SCAN+rVV10 run on CoCuBi3 in P63mc, on the lattice of CoCuSn3 finished: density of states within about 0.2 eV of the Fermi level = 0.574 states/eV per atom